Computed values

NbBaP2 (R-3m, #166) / DFT-r2SCAN / density of states within about 0.2 eV of the Fermi level 0.612 states/eV per atom / mean Fermi velocity 3.738 10⁵ m/s / shear modulus (Hill average) 52.73 GPa / Young's modulus (Hill average) 131.4 GPa / elastic constant C11 141.4 GPa / elastic constant C12 39.68 GPa
Cd3Pb2Se3Te2 (R3m, #160) / SevenNet-0 (machine-learned potential) / bulk modulus 33 GPa